First-principles data

monoclinic C2As2O6S2 (space group C2/c, monoclinic), pressure: 6 GPa | SevenNet-0+D3(BJ) (machine-learned potential) | lowest optical-branch frequency at the BZ center (negative for an imaginary mode) 45.59 1/cm
Ca2CdO3 (space group Immm) | r2SCAN+D3(BJ) | lowest optical-branch frequency at the BZ center (negative for an imaginary mode) 125.6 1/cm | ε_∞ (isotropic average) 4.056 | long-wavelength index of refraction (isotropic average) 2.014